Crystal & Symmetry & System & Method & Result \\
\hline
CuBSSe & Cc & +1.6% biaxial strain in the (100) plane, other dimensions held & DFT (PBEsol) & harmonic average of the effective mass of holes over crystal directions 0.364 m0; median energy of optical transitions 4.729 eV; strain energy per atom 6.228 meV per atom; average of the two in-plane principal stresses (tension taken as positive) 4.098 GPa \\
BaSrCl4 & P4/mmm & +2.4% biaxial strain in the (110) plane & HSE06 hybrid DFT & theoretical VBM–CBM gap 6.20 eV \\